Calculated properties

According to DFT-PBEsol, Ni2Co5Pt3 (P3m1) has an average volume per atom of 12.1 A^3/atom.
According to DFT-PBE, a sheet of Mo2SeTe3 (-0.5% uniaxial strain along the shortest lattice vector) (remark: doubtful) has a valence band maximum below the vacuum level of 5.10 eV.